crystal & space group & system & theory & remark & result \\
\hline
ScHf₂ZrN₄ & P2/m, #10 & substitutional S on the N site (next to 3 Hf, 1 Sc and 2 Zr), 1/16 substitution & DFT-r2SCAN & doubtful & substitution energy E_sub 2.6 eV \\
Mg₃Zn₂CdS₃Se₃ & Cm, #8 & - & PET-OMAD-S (machine-learned potential) & - & volume 23 Å³/atom \\
RbHgF₂Br (010) surface & P2₁/m, #11 & 7.3 Å thick & DFT-r2SCAN & - & ⟨d_NN⟩ 2.337 angstrom; separation of the film's two opposite outermost atomic planes 5.078 angstrom; shortest interatomic distance 2.123 angstrom \\
MgHfRhGa & F4̄3m, #216 & substitutional In on the Ga site, 1/8 substitution & r²SCAN+SOC & - & substitution energy E_sub 0.6 eV \\